First-principles data

1. Mo₂Co₃Cu (#187): r2SCAN volume 12.7 Å³ per atom
2. Sc₃AlO₆ (#148): TM calculated smallest direct gap 4.548 eV